First-principles data

PET-OMat-S (machine-learned potential) gives V_Cd[0] (next to 4 Te) in Cd3ZnS2Te2 (Pmm2) (32-atom supercell, referenced to the pure elements) a formation energy of 1.91 eV.
WC gives a neutral He interstitial in BaMnWO6 (P312) (27-atom cell, from the pure elements) (remark: doubtful: it includes the strain energy of another functional's geometry) a formation energy of 0.42 eV.